Crystal & Space group & System & Method & Remark & net magnetization [μB per atom] \\
\hline
Pb2FeNbO6 & P4/mmm & - & revPBE & not the ground state & 0.4 \\
RbMnF$_{4}$ & No. 14 & - & PBE+U & - & 0.7 \\
Mg$_{3}$Cr$_{4}$O$_{6}$F$_{6}$ & No. 217 & - & r²SCAN & - & 0.6 \\
Nb$_{2}$Pt$_{3}$Co$_{3}$ & No. 115 & lattice fixed to that of Nb$_{2}$Ru$_{3}$Co$_{3}$ & GGA-PBEsol & - & 0.1 \\
BaSrRu2O6 & Imm2 & -1% biaxial strain in the (001) plane & DFT-LDA & doubtful & 0.2 \\
LaNiRhGe$_{2}$ & No. 129 & - & GGA-PBE & - & 0.0 \\
Hf$_{2}$CrN$_{3}$ & No. 164 & (0001) biaxial strain, ε = +1.5% & PBE+rVV10L & - & 0.3 \\
MnCoNi$_{4}$Al$_{4}$ & No. 99 & (001) biaxial strain, ε = +2% & GGA-PBE & - & 0.5 \\